Calculated properties

Crystal	Symmetry	Method	Remark	Formation energy [eV/atom]	experiment
In6N5As	P31m	N12	-	0.2	-
Co3Ga2Al	P4/mmm	PBEsol	-	-0.4	-
Li2SrTe2	P-3m1	PBEsol	-	-1.3	-
CsKAg2O4	C2	HSE06	-	-0.5	-
PtPd2In	P4/mmm	rSCAN	doubtful: it includes the strain energy of another functional's geometry	-0.5	-
Pb2Si3Ge5	R3m	PET-OMat-S (machine-learned potential)	-	0.2	-
ZnCd3Sb4P4	P1	PBEsol	-	0.0	-
BaMgTe2	R-3m	PET-MAD-S 1.6 (machine-learned potential)	-	-1.5	-
Cd3HgZnSTe4	Cm	PBEsol	-	-0.4	-
Ca2In2S5	P-3m1	LDA	-	-1.4	-
Sc8CoIr	P-1	PBEsol	-	-0.3	-
HfPd5	Cmmm	PBEsol	-	-0.6	-
Ca2CdTe3	P-3m1	LDA	-	-1.2	-
LuAgSe2	P2/m	LAK	doubtful: it includes the strain energy of another functional's geometry	-1.3	-
MgAl4	I4/m	HSE06	doubtful: it includes the strain energy of another functional's geometry	0.0	-
ScNiAl	P-62m	PBEsol	-	-0.6	-
NbPt2Al3	P4/mmm	LDA	doubtful: it includes the strain energy of another functional's geometry	-0.7	-
Pb4SSe3	R3m	MACE-MPA-0 (machine-learned potential)	-	-0.4	-
Pd2CuIn	P4/mmm	r²SCAN	-	-0.4	-
Y2AlAg	Fm-3m	WC	-	-0.4	-
Ti2Pd2InGa	P-6m2	rVV10	doubtful: it includes the strain energy of another functional's geometry	-0.4	-
Ca3In6BiSb2	C2/m	HSE06	-	-0.4	-
MgScPtRh	F-43m	rSCAN	doubtful: it includes the strain energy of another functional's geometry	-1.0	-
YInSe3	Pnma	MACE-MPA-0 (machine-learned potential)	-	-1.1	-
Ca3Cu2O5	Immm	BLYP	-	-2.2	-
Sc3Au2Zn3	P-62m	PBEsol	-	-0.5	-
K2NiF4-type Ca2SiO4	I4/mmm	PBEsol+D3	-	-3.3	Ca2SiO4 (β (larnite), P21/c): formation enthalpy = -2255 kJ/mol (298.15 K)
LiGaC	F-43m	RPA@r2SCAN	-	0.0	-
RbCaSbI6	P312	r2SCAN+D4	-	-1.4	-
Ga3AlAs3Sb	R3m	LDA	-	-0.3	-
TaIr	P4/mmm	r²SCAN	-	-0.6	-
MgCdTeS	Pm	HSE06	doubtful: it includes the strain energy of another functional's geometry	-0.9	-